formula	system	functional	breaking Sc-Cl bond distance at the TS [Å]	magnitude of the imaginary frequency at the transition state in the rigid-slab approximation [1/cm]	q_ads(TS), net Bader charge [e]	ZPE correction to the forward barrier [eV]
reaction ScCp2Cl* → ScCp2* + Cl* on Al/Sc-terminated Al3Sc(111) precovered with 6.9 CH3 per nm²	2.03 nm² surface supercell	rev-vdW-DF2	3.78	81	-0.21	-0.01